Computed values

| Compound | Symmetry | Theory | Wire grid polarizer contrast ratio at 248 nm [dB] | WGP transmission T (λ = 248 nm) [%] |
|---|---|---|---|---|
| orthorhombic Al₄Bi₂O₉ | Pbam | Meep, on r2SCAN with the gap of HSE06 | 1.8 | 94 |
| orthorhombic In₅CdPm₆ | Immm | Meep, on r2SCAN | 17.5 | 41 |